[r²SCAN] WIn2CuO4 (P2/m): magnetic moment = 0.0 Bohr magnetons per atom
[r²SCAN] GaIr4Mn (P-3m1): magnetic moment = 0.0 Bohr magnetons per atom
[r2SCAN+U] Hf2InFeO6 (P2_1/c): magnetic moment = 0.0 Bohr magnetons per atom
[r²SCAN] Zr2Cr3Ni (Cmcm): magnetic moment = 0.4 Bohr magnetons per atom
[r2SCAN+rVV10] In3ScS6 (I-4m2): magnetic moment = 0.0 Bohr magnetons per atom
[r²SCAN] La13Gd3O23 (P3m1) (remark: the magnetic order is undecided): magnetic moment = 0.2 Bohr magnetons per atom
[r2SCAN+rVV10] WMg2Se4 (P2_1/m): magnetic moment = 0.0 Bohr magnetons per atom
[r2SCAN+rVV10] NiPtS2 (Pm): magnetic moment = 0.0 Bohr magnetons per atom
[r²SCAN] AlAgCrWVTa (P4mm): magnetic moment = 0.0 Bohr magnetons per atom
[r²SCAN] ZrCoSi (P4/nmm) (remark: the magnetic order is undecided): magnetic moment = 0.0 Bohr magnetons per atom
[r²SCAN] NbTa2LaN6 (Cm): magnetic moment = 0.0 Bohr magnetons per atom
[r2SCAN+rVV10] AuYBaTe3 (Cmcm): magnetic moment = 0.0 Bohr magnetons per atom
[r²SCAN] RbBaBi2MnFe3O10 (Pmm2): magnetic moment = 0.0 Bohr magnetons per atom
[r²SCAN] Nb2O3 (P4): magnetic moment = 0.0 Bohr magnetons per atom
[r²SCAN] MoBa3S6 (Cm): magnetic moment = 0.0 Bohr magnetons per atom
[r²SCAN] CoMn2Si3 (P2_12_12_1): magnetic moment = 0.7 Bohr magnetons per atom